tantalum metal (space group Im-3m, No. 229), randomly distributed O interstitials, 6.0 per 100 lattice sites by PBEsol => minimum O–O nearest-neighbor distance 2.84 Å, smallest separation between any oxygen atom and its nearest tantalum neighbour 1.99 Å, minimum Ta–Ta nearest-neighbor distance 2.61 Å
scandium trialuminide (space group Pm-3m, No. 221), randomly distributed O interstitials, 2.9 per 100 lattice sites by PBEsol => minimum O–O nearest-neighbor distance 2.72 Å, smallest separation between any oxygen atom and its nearest scandium neighbour 2.10 Å, smallest separation between any oxygen atom and its nearest aluminum neighbour 1.81 Å, minimum Sc–Sc nearest-neighbor distance 3.92 Å, smallest separation between any scandium atom and its nearest aluminum neighbour 2.77 Å, minimum Al–Al nearest-neighbor distance 2.74 Å
copper dialuminide (space group I4/mcm, No. 140), randomly distributed O interstitials, 2.9 per 100 lattice sites by PBEsol => minimum O–O nearest-neighbor distance 4.41 Å, smallest separation between any oxygen atom and its nearest copper neighbour 3.01 Å, smallest separation between any oxygen atom and its nearest aluminum neighbour 1.88 Å, minimum Cu–Cu nearest-neighbor distance 2.36 Å, smallest separation between any copper atom and its nearest aluminum neighbour 2.48 Å, minimum Al–Al nearest-neighbor distance 2.62 Å
aluminum (space group Fm-3m, No. 225), randomly distributed O interstitials, 12.0 per 100 lattice sites by PBEsol => minimum O–O nearest-neighbor distance 2.68 Å, smallest separation between any oxygen atom and its nearest aluminum neighbour 1.77 Å, minimum Al–Al nearest-neighbor distance 2.66 Å
titanium (space group P6_3/mmc, No. 194), randomly distributed O interstitials, 3.1 per 100 lattice sites by PBEsol => minimum O–O nearest-neighbor distance 2.91 Å, smallest separation between any oxygen atom and its nearest titanium neighbour 2.03 Å, minimum Ti–Ti nearest-neighbor distance 2.79 Å
W80O20 (amorphous), melt-quenched by PBEsol (remark: a learned potential made the glass) => d_min(O–O) 2.28 Å, min. O-to-W NN distance 1.85 Å, d_min(W–W) 2.42 Å
Mo (space group Im-3m), randomly placed interstitial O atoms, 12.0 per 100 lattice sites by PBEsol => minimum O–O nearest-neighbor distance 2.37 Å, smallest separation between any oxygen atom and its nearest molybdenum neighbour 1.94 Å, minimum Mo–Mo nearest-neighbor distance 2.35 Å
Ir-Al compound IrAl (space group Pm-3m, No. 221), randomly distributed O interstitials, 2.8 per 100 lattice sites by PBEsol => minimum O–O nearest-neighbor distance 2.38 Å, smallest separation between any oxygen atom and its nearest aluminum neighbour 1.78 Å, smallest separation between any oxygen atom and its nearest iridium neighbour 2.01 Å, minimum Al–Al nearest-neighbor distance 2.73 Å, smallest separation between any aluminum atom and its nearest iridium neighbour 2.37 Å, minimum Ir–Ir nearest-neighbor distance 2.74 Å